Simulation summary

Compound, Symmetry, Theory, Net moment [μB per atom]
hexagonal MnSi2, No. 180, LDA (VWN), 0.33